Computed values

AgCO₂N₃ [No. 57] / r2SCAN / distance between the nearest carbon and nitrogen atoms 1.16 angstrom / distance between the nearest oxygen and nitrogen atoms 1.23 angstrom / distance between the nearest silver and nitrogen atoms 2.13 angstrom